Calculated properties

Compound & Symmetry & System & Theory & Computed energy band gap [eV] \\
\hline
Ge1 Pt3 Si2 Ti1 Zr2 & Imm2 & shear strain of +1.5% between the [010] and [001] directions & DFT-r2SCAN & 1.35 \\